First-principles data

r²SCAN predicts that the orthorhombic InP$_4$N$_7$(010) surface in Pmn2$_1$, no. 31 (outermost layer In (out of InP$_2$), subsurface 2 N, 2 P (out of InP$_2$) and 3 N, from the bulk band edges) has an EA of 2.17 eV.
HSE06 predicts that the tetragonal AgCuCdGeSe$_4$(103) surface in I$\bar{4}$, no. 82 (outermost layer Se, subsurface Ge, from the bulk band edges) has an EA of 4.89 eV.
HSE06 gives the trigonal CTGS(10$\bar{1}$0) surface in P321, no. 150 (outermost layer O, subsurface Ca, from the bulk band edges) an EA of 2.91 eV.
HSE06 predicts that the (110) surface of BaAl2Se4 in P4/nbm (ending in half a plane of Ba over Se, from the bulk band edges) has an EA of 0.75 eV.
HSE06 gives the orthorhombic silver sulfate(001) surface in Fddd, no. 70 (outermost layer 2 O, subsurface Ag$_2$S, from the bulk band edges) an EA of 4.11 eV.
HSE06 gives the (101) surface of In3GaSb4 in I-42m (ending in half a plane of Sb over In, from the bulk band edges) an EA of 4.25 eV.
HSE06 gives the (2-1-16) surface of Li8PbO6 in R-3 (ending in O over Li3O2, from the bulk band edges) an EA of 2.01 eV.
r2SCAN+rVV10 predicts that the monoclinic TlGaI$_4$(100) surface in P2$_1$/c, no. 14 (outermost layer 2 I, subsurface Tl, from the bulk band edges) has an EA of 3.62 eV.
r2SCAN+U predicts that the (11-1) surface of Ba2LaMoO6 in C2/m (ending in O over Ba, from the bulk band edges) has an EA of 1.41 eV.
HSE06 predicts that the (11-20) surface of NaNd3GeS7 in P63 (ending in half a plane of Na2Ge2S2 over 2 S, from the bulk band edges) (remark: 4f levels left out) has an EA of 2.87 eV.
HSE06 predicts that the (10-11) surface of hexagonal Na3P in P63/mmc (ending in Na over 2 Na, from the bulk band edges) has an EA of 1.73 eV.
r²SCAN gives the tetragonal CuZn$_2$AlSe$_4$(101) surface in I$\bar{4}$2m, no. 121 (outermost layer half a plane of Cu, subsurface Se, from the bulk band edges) an EA of 3.93 eV.
HSE06 predicts that the triclinic V$_2$Te$_2$O$_7$F$_2$(010) surface in P$\bar{1}$, no. 2 (outermost layer O, subsurface F, from the bulk band edges) has an EA of 3.99 eV.
r²SCAN gives the (001) surface of Rb2BeF4 in Pnma (ending in Rb over 2 F, from the bulk band edges) an EA of -0.73 eV.
HSE06 gives the betaII-lithium iron silicate(110) surface (outermost layer Fe, subsurface O, from the bulk band edges) an EA of 0.98 eV.
HSE06 predicts that the cubic yttrium platinum antimonide(100) surface in F$\bar{4}$3m, no. 216 (outermost layer half a plane of Pt, subsurface YSb, from the bulk band edges) has an EA of 3.10 eV.
r2SCAN+rVV10 predicts that the orthorhombic tetraindium triselenide(100) surface in Pnnm, no. 58 (outermost layer In, subsurface In and InSe, from the bulk band edges) has an EA of 3.93 eV.
HSE06 predicts that the tetragonal Mg$_2$HgCdSe$_4$(101) surface in I$\bar{4}$2m, no. 121 (outermost layer half a plane of Hg, subsurface Se, from the bulk band edges) has an EA of 4.55 eV.
r2SCAN+rVV10 gives the (101) surface of C11H18CdO10 in P-1 (ending in H (out of H3O) over H2O (out of H3O) and O, from the bulk band edges) an EA of 1.46 eV.
HSE06 gives the double perovskite Sr$_2$TmSbO$_6$(10$\bar{1}$) surface (outermost layer O, subsurface O and O, from the bulk band edges) (remark: 4f levels left out) an EA of 1.52 eV.
HSE06 gives the tetragonal HfTi$_2$Ni$_4$Sb$_4$(001) surface in I$\bar{4}$2m, no. 121 (outermost layer HfSb$_2$, subsurface 2 Ni, from the bulk band edges) an EA of 3.99 eV.
HSE06 gives the monoclinic BaMo$_2$O$_2$(P$_2$O$_7$)$_2$(10$\bar{2}$) surface in P2$_1$/c, no. 14 (outermost layer O (out of 3 O), subsurface 2 O (out of 3 O) and P, from the bulk band edges) an EA of 5.64 eV.
HSE06 predicts that the (0001) surface of Ba3Gd4O9 in R32 (ending in Gd over 3 O, from the bulk band edges) has an EA of -1.89 eV.
r2SCAN+rVV10 gives the (103) surface of BaAu2Se2 in I41/amd (ending in half a plane of Au over Se, from the bulk band edges) an EA of 3.25 eV.
HSE06 predicts that the orthorhombic CaBiVO$_5$(011) surface in Pbca, no. 61 (outermost layer O, subsurface O, CaV, O, O and BiO$_2$, from the bulk band edges) has an EA of 2.72 eV.
r²SCAN predicts that the triclinic Cs$_4$B$_9$S$_9$(001) surface in P$\bar{1}$, no. 2 (outermost layer Cs, subsurface S, from the bulk band edges) has an EA of 0.66 eV.
HSE06 gives the tetragonal Al$_2$SbAs(101) surface in I$\bar{4}$2d, no. 122 (outermost layer half a plane of Al, subsurface As, from the bulk band edges) an EA of 3.42 eV.
r²SCAN predicts that the tetragonal Cu$_2$InGaSe$_4$(102) surface in I$\bar{4}$, no. 82 (outermost layer half a plane of Se, subsurface Cu$_2$InGaSe$_2$, from the bulk band edges) has an EA of 4.63 eV.
r²SCAN predicts that the orthorhombic scandium(III) selenide(103) surface in Fddd, no. 70 (outermost layer Sc$_2$Se$_3$, subsurface Sc$_2$Se$_3$, from the bulk band edges) has an EA of 4.49 eV.
HSE06 predicts that the monoclinic Ca$_5$Si$_2$N$_6$(11$\bar{2}$) surface in C2/m, no. 12 (outermost layer Ca, subsurface Ca$_2$N$_2$, from the bulk band edges) has an EA of -0.50 eV.
HSE06 gives the (001) surface of Ba2MgAl2As4 in C2/m (ending in Ba over As, from the bulk band edges) (remark: The ionisation energy lies outside the usual range, so it may be wrong) an EA of 0.72 eV.
r²SCAN gives the orthorhombic Y$_2$Cu$_2$O$_5$(001) surface in Pna2$_1$, no. 33 (outermost layer half a plane of O, subsurface Cu, from the bulk band edges) an EA of 4.20 eV.